DFT-HSE06 gives Ru incorporated on the Hf sublattice in baddeleyite-type HfO₂ (charge state -1, total spin 1/2, approximate point group C1) a total net spin on hafnium atoms of 0.01 electrons, a total net spin on oxygen atoms of 0.13 electrons and a total net spin on ruthenium atoms of 0.86 electrons.